Calculations on SrCa2Cd3Se6 (C2, #5) with hybrid DFT (HSE06) (remark: doubtful: it includes the strain energy of another functional's geometry) yield an energy of mixing from SrCa5Se6 and SrCd5Se6 in the C2/m structure of 18.68 meV/atom.